r²SCAN+rVV10 predicts that the etch step (*O)2Si(OH)2 + HF(g) + NH3(g) → (*O)2SiF(OH) + H2O(g) + NH3(g) (HF replacing OH, with NH3 as the proton's relay) on a-SiO2 with 4.1 OH/nm² (Si site with initial Si–O bond lengths of 1.60, 1.63, 1.64 and 1.64 Å, cell area 1.45 nm²) (remark: a proton is already shared or passed in the adsorbed state; one patch of a glass that a learned potential made; one site of one small amorphous model; the surface is metastable, as it has a lower form) has a zero-point vibrational energy correction to the coadsorption energy of both reactants before reaction of 0.16 eV.

r²SCAN+rVV10 gives the etch step (*Si)(*SiH)SiF2 + HF(g) + HF(g) → (*Si)SiF3 + *SiH2 + HF(g) (HF breaking the Si-Si chain bond, with a second HF as the proton's relay; once the site has reacted with 1 HF) on Si(110), with one H on each top Si atom (1.25 nm² cell) an E_coads(with ZPE) − E_coads(without ZPE) for both molecules before reaction of 0.15 eV.